Computed values

With r2SCAN with HSE06 band edges, we obtain for Ge on B's site in NdB3O6 in C2/c (site 8f at 0.23 0.43 0.08) (remark: further charges may be stable; 4f levels left out) a (+/-) transition level above the valence band of 3.46 eV and a (+/-) transition level below the conduction band of 3.92 eV.